{"formula": "cubic MnN2 (manganese nitride)", "sg": "Pa-3, cubic", "case": "non-spin-polarized", "xc": "r2SCAN", "ΔE_f [eV/atom]": 0.5}